Calculated properties

With r2SCAN, we obtain for TaNb$_{4}$S$_{8}$ in #194 a V/N of 18.6 A^3/atom.
With r2SCAN, we obtain for NaPd$_{3}$H$_{2}$ in #65 a CIE L* of 76, an a* coordinate in CIELAB color space of 0.00, a colour coordinate b* of 7 and a metric chroma C*$_{ab}$ of 7.
Calculations on Sc$_{2}$CuGa$_{3}$ in #25 with r2SCAN yield an unscreened free-electron (Drude) plasma energy of 4.55 eV, a smallest principal value of unscreened ħω_p of 3.90 eV, an energy of the lowest-lying plasmon of 14.41 eV, a localized surface plasmon resonance quality factor −ε$_{1}$/ε$_{2}$ at 633 nm of 0.02, a solar-weighted absorptance of an optically thick sample of 45 % and a daylight transmission at 10 nm thickness of 28 %.
With r²SCAN+rVV10 shifted to the HSE06 gap, we obtain for La$_{3}$AgSiTe$_{7}$ in #173 an ordinary index n$_{o}$ at 589 nm (E ⊥ c) of 3.78 and a n (E ∥ c, λ = 589 nm) of 3.65.
With r2SCAN, we obtain for ZrTa$_{3}$Ga$_{2}$ in #42 a V/N of 17.5 A^3/atom.
Calculations on BaEr$_{2}$Se$_{4}$ in #62 with r²SCAN+rVV10 yield a Pugh's ratio B/G of 1.84, a longitudinal wave velocity of 3.92 km/s, a shear-wave speed c$_{s}$ of 2.20 km/s, an average sound velocity of 2.45 km/s, a Debye characteristic temperature of 240 K and a minimal lattice thermal conductivity (k$_{min}$) of 0.50 W m⁻¹ K⁻¹.
Calculations on NaCaPuF6 in P3 with r²SCAN shifted to the HSE06 gap yield an ordinary index n$_{o}$ at 589 nm (E ⊥ c) of 1.53 and a n (E ∥ c, λ = 589 nm) of 1.55.
Calculations on Y$_{4}$As$_{3}$Se in #139 with r2SCAN yield a 4d-projected electron count per Y site in the occupied bands of 2.0, a 4s-projected electron count per As site in the occupied bands of 1.5, an occupied As 4s band center relative to the Fermi level of -11.16 eV, a 4p-projected electron count per As site in the occupied bands of 4.0, an occupied As 4p band center relative to the Fermi level of -3.06 eV and a 4p-projected electron count per Se site in the occupied bands of 4.6.